Simulation summary

formula & symmetry & theory & result \\
\hline
Mo$_{3}$BN$_{5}$ & P$\bar{1}$ & r²SCAN & ρ$_{calc}$ 5.85 g/cm³; energy above the convex hull of competing phases 148 meV per atom; atomisation energy per atom 5.82 eV per atom; density of states at the Fermi level 0.09 per eV per atom \\
YReNSeF$_{2}$ & P$\bar{1}$ & r2SCAN+rVV10 & ρ$_{calc}$ 7.68 g/cm³; energy above the convex hull of competing phases 100 meV per atom; atomisation energy per atom 5.91 eV per atom \\
Nb$_{2}$HgZn$_{2}$Al$_{2}$Si$_{2}$ & I4/mmm & r²SCAN & ρ$_{calc}$ 7.11 g/cm³; energy above the convex hull of competing phases 306 meV per atom; atomisation energy per atom 3.70 eV per atom; density of states at the Fermi level 0.39 per eV per atom \\
GeV$_{2}$O$_{7}$ & Pa$\bar{3}$ & r2SCAN+rVV10 & ρ$_{calc}$ 3.31 g/cm³; energy above the convex hull of competing phases 42 meV per atom; atomisation energy per atom 5.67 eV per atom \\